Calculated properties

At the RPBE level, the (110) surface of Ni2ZnGe (Fm-3m) shows an adsorption energy of C by RPBE of 3.00 eV, an adsorption energy of CH3 by RPBE of 1.19 eV and an adsorption energy of C less that of CH3 by RPBE of 1.81 eV.
According to RPBE, the (0001) surface of Nb3Ni4P4S4 (R3m) (slab: large) has an adsorption energy of C by RPBE of 4.14 eV, an adsorption energy of CH3 by RPBE of 0.43 eV and an adsorption energy of C less that of CH3 by RPBE of 3.71 eV.
According to RPBE, the (112) facet of Ni2MnGa (I4/mmm) (remark: relaxed again to a c axis 6% longer than its try's) has an adsorption energy of C by RPBE of 2.23 eV, an adsorption energy of O by RPBE of 0.14 eV and an adsorption energy of C less that of O by RPBE of 2.10 eV.
At the RPBE level, the (001) surface of Ni2GeSb (Pmma) shows an adsorption energy of C by RPBE of 3.67 eV, an adsorption energy of CH3 by RPBE of 0.94 eV and an adsorption energy of C less that of CH3 by RPBE of 2.72 eV.
According to RPBE, Zr7N8 (P-1) has an adsorption energy of C by RPBE of 3.00 eV.
At the RPBE level, the (210) facet of AcPdTl (Pnma) shows an adsorption energy of C by RPBE of 3.33 eV, an adsorption energy of CH3 by RPBE of 0.80 eV and an adsorption energy of C less that of CH3 by RPBE of 2.54 eV.
At the RPBE level, the (110) facet of ordered In0.125Ga0.875Sb (F-43m) (remark: relaxed again to a volume 9% larger than its try's) shows an adsorption energy of C by RPBE of 4.32 eV.
According to RPBE, the (12-31) facet of Fe3Ni9Zn2P7 (P-6) has an adsorption energy of C by RPBE of 2.23 eV, an adsorption energy of O by RPBE of 0.07 eV and an adsorption energy of C less that of O by RPBE of 2.16 eV.
At the RPBE level, the (011) surface of Zr15N16 (Pmma) shows an adsorption energy of C by RPBE of 3.37 eV.
According to RPBE, the (110) facet of NiPtBe2 (Fm-3m) has an adsorption energy of C by RPBE of 2.34 eV, an adsorption energy of O by RPBE of -1.10 eV and an adsorption energy of C less that of O by RPBE of 3.44 eV.
According to RPBE, the (110) surface of Sr20Ge11 (Amm2) has an adsorption energy of C by RPBE of 2.94 eV.
At the RPBE level, the (100) facet of ScCoC2 (Amm2) shows an adsorption energy of C by RPBE of 2.35 eV, an adsorption energy of CH3 by RPBE of 0.03 eV and an adsorption energy of C less that of CH3 by RPBE of 2.32 eV.
According to RPBE, the (311) surface of ZrCu4Ag (F-43m) has an adsorption energy of C by RPBE of 2.26 eV, an adsorption energy of O by RPBE of -1.63 eV and an adsorption energy of C less that of O by RPBE of 3.89 eV.
At the RPBE level, the (001) surface of Lu17HfZr7Al15C32 (Cm) shows an adsorption energy of C by RPBE of 2.70 eV.
At the RPBE level, the (0001) surface of Ni48Ag13Ge18 (P-3) (slab: large) shows an adsorption energy of C by RPBE of 4.26 eV, an adsorption energy of CH3 by RPBE of 1.15 eV and an adsorption energy of C less that of CH3 by RPBE of 3.11 eV.
According to RPBE, the (103) surface of EuPt2Si2 (I4/mmm) has an adsorption energy of C by RPBE of 3.30 eV.
At the RPBE level, the (201) facet of ThRh2As (Pnma) shows an adsorption energy of C by RPBE of 2.66 eV.
According to RPBE, the (001) facet of ZrTiGe (P4/nmm) has an adsorption energy of C by RPBE of 2.40 eV.
According to RPBE, the (010) facet of Ni2GaSb (Cmcm) has an adsorption energy of C by RPBE of 3.31 eV.
At the RPBE level, the (110) facet of AcCoSi (P213) shows an adsorption energy of C by RPBE of 1.94 eV.
According to RPBE, the (100) facet of CoSn2Ge (Cmce) has an adsorption energy of C by RPBE of 3.96 eV, an adsorption energy of CH3 by RPBE of 1.04 eV and an adsorption energy of C less that of CH3 by RPBE of 2.92 eV.
At the RPBE level, the (0001) facet of V13WS26 (P-3) shows an adsorption energy of C by RPBE of 3.64 eV.
At the RPBE level, the (100) facet of rock-salt hafnium(IV) carbide (Fm-3m) shows an adsorption energy of C by RPBE of 2.61 eV.
At the RPBE level, the (101) facet of TbPtGa (Pnma) shows an adsorption energy of C by RPBE of 2.37 eV.
According to RPBE, the (012) facet of Ca6ZrO8 (Fmmm) has an adsorption energy of C by RPBE of 4.93 eV.
According to RPBE, the (100) facet of VMo6S8 (P1) has an adsorption energy of C by RPBE of 3.16 eV, an adsorption energy of O by RPBE of -0.27 eV and an adsorption energy of C less that of O by RPBE of 3.43 eV.
At the RPBE level, the (110) facet of Heusler Co2FeGe (Fm-3m) (slab: large) shows an adsorption energy of C by RPBE of 1.77 eV, an adsorption energy of O by RPBE of 0.03 eV and an adsorption energy of C less that of O by RPBE of 1.73 eV.
According to RPBE, the (111) surface of ThMnCu4 (F-43m) has an adsorption energy of C by RPBE of 1.56 eV.
According to RPBE, the (013) facet of RhPdGa (Pnma) has an adsorption energy of C by RPBE of 2.36 eV.
At the RPBE level, the (010) facet of Ni12In6TaTe12 (P-1) shows an adsorption energy of C by RPBE of 3.92 eV.
At the RPBE level, the (103) facet of Sr2Ti2Sb2OF2 (I4/mmm) shows an adsorption energy of C by RPBE of 2.19 eV.
At the RPBE level, the (0001) facet of TcGaAl (P3212) shows an adsorption energy of C by RPBE of 1.99 eV.